First-principles data

Calculations on an In atom (neighbours O at 2.06, 2.10, 2.14, 2.17 and 2.50 Å; nearest metal In at 3.15 Å; 2.62 Å from the defect) at interstitial H (charge +1; as a hydroxyl; nearest metals Zn at 2.4 Å, In at 2.6 Å, In at 2.7 Å, In at 3.0 Å and In at 3.1 Å) in In-Zn-O in the amorphous phase (In:Zn at. ratio 5:1) with HSE06 ΔSCF on r2SCAN geometries (remark: not checked against measurements; a learned potential made the glass; without the cell's charged background, about 0.2 eV higher per unit of positive charge) yield a ΔE_B(In 3d) with respect to the pristine-film In average of 0.22 eV.
With r2SCAN+rVV10, we obtain for a single boron atom on the (110) face of niobium (remark: not checked against measurements; the adatom is metastable, as it's lower once it enters or rearranges the surface) an adsorption energy relative to the free atom (negative = bound) of -6.201 eV.
With LAK on r2SCAN geometries, we obtain for an O atom (bonded to 2 In and 2 Zn; 2.65 Å from the defect) at an O vacancy (charge +2; the missing O was bonded to 3 In and 1 Zn; nearest metals In at 2.0 Å, Zn at 2.3 Å, In at 2.4 Å, In at 2.7 Å and In at 3.5 Å) in In-Zn-O in the amorphous phase (In:Zn at. ratio 1:3) (remark: such values missed their lab check; a learned potential made the glass; includes a lasting rearrangement of the glass; the sign means little, as η is near 1) a nuclear quadrupole coupling constant C_Q of ¹⁷O of -2.70 MHz.
Calculations on the aqueous conversion of [Ce(C2H6O2)(H2O)6]³⁺ (distorted square antiprismatic, doublet, ligand bound by 2 alcohol OH, protonated at coordinated alcohol O ×2) to [Ce(C2H6O2)(H2O)7]³⁺ (square antiprismatic, doublet, ligand bound by 1 alcohol OH, protonated at alcohol O and coordinated alcohol O) (balanced by liquid water; ligand, in any protonation state: ethylene glycol) with PBE0-D3(BJ)/SMD//B3LYP-D4 with no outer waters (remark: not checked against measurements) yield a Gibbs energy change under standard-state conditions at 25 °C of 8.2 kJ/mol.
With DFT (LDA), we obtain for polar orthorhombic (Pca21) HfO₂ with Sc on 9.38% of the cation sites and V on 9.38% of the cation sites (stress-free, Hf₂₆Sc₃V₃O₆₄ SQS supercell, one configuration) an average low-frequency dielectric constant at constant strain of 32.1, an ε_aa(0) at fixed strain, a being the long axis of 31.0, a b-axis static k value at fixed strain of 37.8 and a clamped static relative permittivity along the polar axis c of 27.4.
With LAK on r2SCAN geometries, we obtain for a Ga atom (bonded to 4 O; 3.33 Å from the defect) at interstitial H (charge +1; as a hydroxyl; nearest metals Ga at 2.5 Å, Ga at 2.7 Å, Ga at 2.7 Å, In at 2.7 Å and Ga at 3.3 Å) in In-Ga-O in the amorphous phase (In:Ga at. ratio 1:2) (remark: such values missed their lab check; a learned potential made the glass; the sign means little, as η is near 1) a ⁷¹Ga quadrupole coupling C_Q (eQV_zz/h) of 11.2 MHz.
With DFT-r2SCAN, we obtain for a single interstitial Rh atom in a-Zn₂SiO₄ (in charge state -1, E_F = (E_VBM + E_CBM)/2, averaged over the most favourable site per cell) (remark: not checked against measurements; a learned potential made the glass; the glass settled further in some cells) a solution energy relative to bulk Rh of 3.51 eV and an E_sol vs. isolated Rh atom of -1.89 eV.
Calculations on an O vacancy near the interface of SiO2 on Ge(001) (0.7 Å into the amorphous SiO2 from interface 2, at a site bonded to 1 Ge + 1 Si) with DFT-HSE06 (remark: one site in one model; one charge is only metastable; this method missed its lab check) yield a trap energy E_T − E_V for the +2/0 transition, with respect to the a-SiO₂ valence band of 2.76 eV, an energy from the +2/0 transition level up to the amorphous SiO₂ CBM of 4.71 eV, a +1/0 trap level above the germanium valence band edge of -1.66 eV, a (+1/0) charge transition level below the CBM of Ge of 2.32 eV, a trap energy E_T − E_V for the +1/0 transition, with respect to the a-SiO₂ valence band of 2.09 eV and an energy from the +1/0 transition level up to the amorphous SiO₂ CBM of 5.38 eV.
With ωB97M-V with measured sublimation enthalpies, we obtain for the reaction Pt(MeCp)(CH3)3(g) + 26 H2O2(g) → Pt(s) + 9 CO2(g) + 34 H2O(g) (remark: this method missed its lab check) a ΔH_r at 298 K of -86.43 eV.
With r2SCAN-D4//ωB97X-D3(BJ), we obtain for the product complex of the gas-phase ligand exchange Ni(acac)2 + SiCl₄ → Ni(acac)Cl + SiCl₃OC(CH₃)(CHC(CH₃)(O)) (triplet; acac: acetylacetonate) (remark: not checked against measurements; a ground state's spin is unsure) a relative enthalpy at 298 K (vs. separated reactants) of -31.5 kJ/mol.
With DFT-PBEsol, we obtain for Na-doped rocksalt ZnO with 4.17% cation substitution and charge-compensating vacancies on 2.08% of the oxygen sites (stress-free, Zn₄₆Na₂O₄₇ SQS supercell, one configuration) (remark: the same calculation in r2SCAN+rVV10 missed its lab check) an E − E_wz of 179.1 meV per formula unit.
Calculations on a C atom (bonded to 2 C and N) of intact adsorbed aniline on bare β-Si₃N₄ (101̄0) surface (coverage 0.76 × 10¹⁴ cm⁻²) with r2SCAN ΔSCF on r2SCAN+rVV10 geometries (remark: its lab check passed, but had no case like this; at best metastable, as a reacted form is lower; a bond of the surface opens; less sure, as electrons probably drifted into a level that the hole pulls down) yield a C 1s BE (vs. E_vac of the adsorbate-free surface, one-point calibration to experiment) of 292.96 eV.
With DFT-HSE06, we obtain for an erbium-on-silicon substitution in zircon-type hafnium orthosilicate (Δμ_i = 0 for all elements, relative to the elemental phases) (remark: the guest's 4f shell is frozen; not checked against measurements) a formation energy with the Fermi level at midgap of 2.96 eV, a favored charge state for the Fermi level at the gap center of -1 e, an E_f(q = 0, E_F = E_VBM) of 4.94 eV and an E_f(q = -1, E_F = E_VBM) of 6.58 eV.
Calculations on the intermediate in the aqueous cleavage of the Zn-O bond of Zn(OH)(H2O)2-OGa(OH)2(H2O) (a cluster model of an oxide of In, Ga, Zn or Sn, such as IGZO or ITO) by HF (3 further explicit waters, etchant at 1 mol/L, a path on which the metal first binds the new group; at this point: with the bond whole and a new group other than water on the metal) with ωB97M-V/SMD//B3LYP-D4 yield a Wiberg index of the scissile Zn–O bond to the leaving group of 0.12 and a Zn–F Wiberg index for the newly created bond of 0.14.
With r2SCAN molecular dynamics, we obtain for the recoil ejection of O from the surface of bare (101̄0) surface of wurtzite ZnO (8.016 eV O recoil perpendicular to and away from the surface, site 0.99 Å below the outermost atom, 4 O–Zn surface bonds, cell area 1.34 nm², 0 K, one run) a potential energy change at 57.2 fs of 6.47 eV and a potential energy change at 74.89 fs of 6.75 eV.
Calculations on the gas-phase ligand exchange Al(CH3)2Cl + Si(CH3)3(N(CH3)2) → Al(N(CH3)2)(CH3)2 + SiCl(CH3)3 with ωB97X-D3(BJ) yield a ΔS of reaction at 1 bar and 298 K of -18.4 J/(mol K) and a change in zero-point energy on reaction of 0.8 kJ/mol.